Simulation summary

crystal & symmetry & theory & result \\
\hline
MgGa$_2$Se$_4$ (magnesium gallium selenide) & R$\bar{3}$m & r2SCAN+rVV10 shifted to the HSE06 gap & calculated onset above band gap 0.99 eV; onset of direct absorption at 10 per μm 3.47 eV; direct absorption at 589 nm 0.68 per μm; efficiency of an ideal solar cell 0.5 μm thick by direct absorption 18.0 % \\
Hf2Ta2Ir & I4/mmm & r2SCAN & states at the Fermi level per eV per atom of its element (Hf 5d) 0.72; states at the Fermi level per eV per atom of its element (Ta 5d) 0.98; states at the Fermi level per eV per atom of its element (Ir 5d) 0.44 \\